Computed values

According to r2SCAN+rVV10, a (100) slab of barium calcium silicide BaCaSi [Pnma] (t_film = 12.7 Å) has a work function Φ of 3.73 eV.
At the SG4 level, a (10-11) slab of Ag-Cu-Al compound AgCu2Al4 [R-3m] (t_film = 12.0 Å) shows a work function Φ of 4.23 eV.
At the PBEsol level, the (010) surface of YPtAg [Cmcm] (9.5 Å film) shows a work function Φ of 2.67 eV.
At the r2SCAN+D3(BJ) level, a two-dimensional structure of scandium selenide ScSe5 [Cmcm] (2 ML) (remark: doubtful) shows a work function Φ of 5.73 eV.
At the r2SCAN level, a slab model of the (11-20) surface of nickel fluoride NiF3 (approx. thickness 10 Å, Br instead of the outermost F) shows a work function Φ of 6.20 eV.
According to r2SCAN+SOC, a (11-20) slab of Ba-Mg-Au compound Ba2MgAu [R3m] (t_film = 9.5 Å) has a work function Φ of 2.67 eV.
According to rev-vdW-DF2, a (001) slab of palladium telluride Pd2Te [I4/mmm] (t_film = 8.2 Å) has a work function Φ of 4.62 eV.
According to r2SCAN, a (100) slab of La-Cu-In compound LaCuIn3 [I4mm] (t_film = 4.5 Å) has a work function Φ of 4.09 eV.